- TiSi2 in Fddd, no. 70, randomly distributed F_Si substitutional defects, 6.2 defects per 100 lattice sites, i.e. 9% of the Si sublattice: PBEsol (remark: many defects may have changed form on relaxing) typical distance from F to the nearest F 2.51 Å, typical distance from F to the nearest Ti 2.03 Å, typical distance from F to the nearest Si 2.65 Å, typical distance from Ti to the nearest Ti 3.13 Å, typical distance from Ti to the nearest Si 2.53 Å, typical distance from Si to the nearest Si 2.48 Å